Simulation summary

r²SCAN run on In6GaAs7 [R3m, #160], point defect Ge_As (site 4 of 7), 4.76% Ge-doped finished: lattice parameter a = 4.276 Å, c-axis lattice parameter = 73.36 Å, mean dopant–neighbour distance over the 4 closest atoms = 2.549 Å, atomic volume change ΔΩ/Ω0 = -0.128 %
GGA-PBEsol run on ScFe4Ga4Al4 [I4/mmm] finished: lattice parameter a = 8.469 Å, c-axis lattice parameter = 4.995 Å
r²SCAN run on Cu2CdSiS2Se2 [P1] finished: lattice parameter a = 5.593 Å, cell length b = 5.602 Å, c-axis lattice parameter = 6.563 Å, density ρ = 4.914 g/cm3, mean NN distance = 2.273 Å, average nearest-neighbor distance around Cd (CN = 4) = 2.609 Å
r2SCAN+rVV10 run on HfTaSe2Te2 [Cm] finished: lattice parameter a = 14.59 Å, cell length b = 3.706 Å, c-axis lattice parameter = 6.441 Å, conventional unit cell angle β = 116.1 °
r²SCAN run on Ca4MgS5 [Immm, #71] finished: lattice parameter a = 3.953 Å, cell length b = 5.643 Å, c-axis lattice parameter = 19.81 Å
r²SCAN run on CaYPd5Si2 [P4/mmm, #123] finished: lattice parameter a = 4.165 Å, c-axis lattice parameter = 8.863 Å
r²SCAN run on HfZrAg [I4mm, #107], point defect Na_Zr, 1/9 substitution finished: lattice parameter a = 3.210 Å, c-axis lattice parameter = 12.16 Å, mean dopant–neighbour distance over the 12 closest atoms = 3.160 Å, atomic volume change ΔΩ/Ω0 = -0.004 %
r2SCAN+D3(BJ) run on Bi2STeCl2 [P3m1], O substituting for Cl (site 1 of 2), 1 in 8 finished: lattice parameter a = 4.081 Å, c-axis lattice parameter = 12.46 Å, mean dopant–neighbour distance over the 3 closest atoms = 2.266 Å, atomic volume change ΔΩ/Ω0 = -1.957 %
HSE06+D3 run on ordered Hf0.6Zr0.4Se2 [C2/m, #12] finished: lattice parameter a = 23.24 Å, cell length b = 3.756 Å, c-axis lattice parameter = 9.058 Å, density ρ = 6.494 g/cm3, mean NN distance = 2.664 Å, conventional unit cell angle β = 102.8 °
r²SCAN run on YPd4Ga8 [I4/mmm], Sn substituting for Ga (14-fold site), 3.12% Sn finished: lattice parameter a = 8.758 Å, c-axis lattice parameter = 5.551 Å, mean dopant–neighbour distance over the 14 closest atoms = 3.034 Å, atomic volume change ΔΩ/Ω0 = 0.863 %
r²SCAN run on Nb5Cr [Cmmm, #65] finished: lattice parameter a = 4.690 Å, cell length b = 13.39 Å, c-axis lattice parameter = 3.240 Å
HSE run on CsNaPH [P3m1] finished: lattice parameter a = 5.105 Å, c-axis lattice parameter = 4.908 Å, density ρ = 2.817 g/cm3, mean NN distance = 2.240 Å, average nearest-neighbor distance around Na (CN = 6) = 3.114 Å
r²SCAN run on Na2CS3 [C2/c] finished: lattice parameter a = 10.00 Å, cell length b = 6.331 Å, c-axis lattice parameter = 8.517 Å
r²SCAN run on RuNi6Zn [P4/mmm, #123] finished: lattice parameter a = 3.543 Å, c-axis lattice parameter = 7.070 Å
r²SCAN run on Ba2MoO4 [I4/mmm, #139] finished: lattice parameter a = 3.989 Å, c-axis lattice parameter = 13.63 Å
r²SCAN run on Ag6SnSb [P4/mmm, #123] finished: lattice parameter a = 4.238 Å, c-axis lattice parameter = 8.497 Å
r²SCAN run on Na3Ca3AlSb4 [P63mc, #186], point defect Sc_Ca, 1/12 substitution finished: lattice parameter a = 10.03 Å, c-axis lattice parameter = 7.511 Å, mean dopant–neighbour distance over the 14 closest atoms = 3.519 Å, atomic volume change ΔΩ/Ω0 = -1.303 %
r²SCAN run on Sr3Mg4La [P4/mmm] finished: lattice parameter a = 4.130 Å, c-axis lattice parameter = 16.58 Å
r²SCAN run on PdPtCo2Ge2 [P4mm, #99] finished: lattice parameter a = 3.621 Å, c-axis lattice parameter = 6.228 Å
r²SCAN run on Mg5PtZn4 [P4/mmm], Al substituting for Mg (next to 6 Mg and 8 Zn), 1 in 20 (remark: doubtful: the k-mesh, or the interpolation on it, may be too coarse) finished: lattice parameter a = 3.225 Å, c-axis lattice parameter = 16.22 Å
r²SCAN run on TaTi19Rh12 [I4/mmm, #139] finished: lattice parameter a = 6.158 Å, c-axis lattice parameter = 25.68 Å
GGA-PBEsol run on MnFe7Pt3Ni3 [P4mm, #99], point defect Zn_Fe (site 6 of 7), 7.14% Zn-doped finished: lattice parameter a = 2.635 Å, c-axis lattice parameter = 24.68 Å, mean dopant–neighbour distance over the 12 closest atoms = 2.662 Å, atomic volume change ΔΩ/Ω0 = 0.649 %
HSE run on Ba2HfSe4 [I4/mmm, #139] finished: lattice parameter a = 5.166 Å, c-axis lattice parameter = 16.36 Å, density ρ = 5.847 g/cm3, mean NN distance = 2.784 Å, smallest interatomic separation = 2.583 Å
r²SCAN run on ScRuGa3 [Pm-3m, #221] finished: lattice parameter a = 6.216 Å
r²SCAN run on ordered CdS0.8Se0.2 [Cm, #8] finished: lattice parameter a = 7.266 Å, cell length b = 4.195 Å, c-axis lattice parameter = 17.31 Å
GGA-PBEsol run on Sr2Fe3O3S2 [Pbam] finished: lattice parameter a = 7.164 Å, cell length b = 10.03 Å, c-axis lattice parameter = 3.910 Å
r²SCAN run on HfTaB4 [P6/mmm, #191] finished: lattice parameter a = 3.113 Å, c-axis lattice parameter = 6.766 Å
r²SCAN run on TaMo2RuGe8 [Pm, #6] finished: lattice parameter a = 6.331 Å, cell length b = 3.512 Å, c-axis lattice parameter = 8.545 Å
r²SCAN run on AlB2 [P6/mmm, #191], point defect Au_Al, 6.25% Au-doped finished: lattice parameter a = 3.007 Å, c-axis lattice parameter = 3.298 Å, mean dopant–neighbour distance over the 12 closest atoms = 2.471 Å, atomic volume change ΔΩ/Ω0 = 1.930 %
r²SCAN run on Hf3GaN2 [P63/mmc], P substituting for N, 1 in 16 finished: lattice parameter a = 3.210 Å, c-axis lattice parameter = 19.32 Å, mean dopant–neighbour distance over the 6 closest atoms = 2.420 Å, atomic volume change ΔΩ/Ω0 = 2.018 %
GGA-PBEsol run on Mn5Fe, (010) film, about 11 Å thick (remark: doubtful) finished: lattice parameter a = 3.436 Å, cell length b = 3.493 Å, mean NN distance = 2.420 Å, vertical distance between the top and bottom atoms = 8.692 Å
r²SCAN run on AgCu5Zn4 [P4/mmm, #123], point defect Au_Ag, 1/4 substitution (remark: doubtful: the k-mesh, or the interpolation on it, may be too coarse) finished: lattice parameter a = 2.859 Å, mean dopant–neighbour distance over the 14 closest atoms = 2.828 Å